{"compound": "orthorhombic Cd3P8Zn", "space_group": "C222", "method": "PBE+D3", "formation energy referenced to the I4122 phases of CdP2 and ZnP2 [meV/atom]": 4.769}